Computed values

| formula | functional | remark | result |
|---|---|---|---|
| amorphous germanium-arsenic-tellurium (32 at.% Ge, 25 at.% As and 43 at.% Te) | r2SCAN+rVV10 | a learned potential made the glass | density 5.235 g/cm³; Young's modulus 25.3 GPa; mean coordination 2.92; mean bond length 2.599 Å; formation energy 0.0729 eV/atom |
| amorphous Al91Mg9 oxide | r2SCAN with HSE06's shift | a learned potential made the glass | calculated Tauc gap 5.31 eV; refractive index at 633 nm 1.675 |